{"compound": "tetragonal CaGa2PdPt", "space_group": "I-4m2", "method": "r²SCAN-L", "remark": "doubtful: it includes the strain energy of another functional's geometry", "ΔHf [eV per atom]": -0.8}
{"compound": "hexagonal C2Hf", "space_group": "P6/mmm", "method": "DFT-r2SCAN", "ΔHf [eV per atom]": 0.8}